r²SCAN predicts that TiTa4Hf3Si4 (space group Amm2) has a mean nearest-neighbour (NN) distance of hafnium for a coordination number of 15 of 3.071 Å.